Formula; Case; Theory; Remark; Result
W(110) (clean surface); "reaction MoCl5 → MoCl4* + Cl* at a full inhibitor layer of acetone (bound by acetone → C3H5O* + ½ H2; 4.7 per nm²), 1.48 nm² cell"; rev-vdW-DF2//r2SCAN+rVV10; "not checked against measurements; an unconfirmed saddle; the adsorbed precursor is ionized, so this holds only at about one per cell; the inhibitors move aside, over an unknown barrier"; reaction barrier from the adsorbed state 0.62 eV
hydroxylated monoclinic HfO2(-111), with 2.3 terminal OH and 2.3 bridging OH per nm²; "reaction C4H9S* + H* → BuSH at a full inhibitor layer of butanethiol (bound by BuSH + OH* → C4H9S* + H2O; 3.8 per nm²), 1.31 nm² cell"; transition-state theory on rev-vdW-DF2//r2SCAN+rVV10; "r2SCAN+rVV10 missed its lab check on layers' densities and losses; the saddle may be that of another motion"; "kB T² d ln k_fwd/dT at 250 °C 0.74 eV; log10 of the forward reaction rate constant in s⁻¹, T = 250 °C 6.0; log10(k_−1/s⁻¹) for the reverse step at 250 °C 10.6"
bare TiN(100); bis(cyclopentadienyl)nickel adsorbed, 1.16 nm² cell, gas at 10 Pa; transition-state theory on r2SCAN+rVV10; "not checked against measurements; the adsorbed molecule has a nearly broken bond"; log10(equilibrium coverage) of the molecularly adsorbed species at 250 °C, as a fraction of sites and with reactions neglected 0.0
a-SiO2 slab with 4.1 surface OH per nm²; "reaction O-H* + Ru(EtCp)2 → O-Ru(EtCp)* + EtCpH (Ru(EtCp)2 = bis(ethylcyclopentadienyl)ruthenium) at a full inhibitor layer of octylphosphonic acid (bound by OctPO3H2 + OH* → PC8H18O3* + H2O; 4.1 per nm²), less one molecule per cell,, 1.45 nm² cell, gas at 10 Pa"; transition-state theory on optB88-vdW//r2SCAN+rVV10; "not checked against measurements; from a constrained structure, not a true saddle; one patch of a glass that a learned potential made; the reference layer relaxed to a lower form; the slab has a lower form; with estimated vibrations"; log10 of the rate constant from the adsorbed state in s⁻¹ at 250 °C -21.4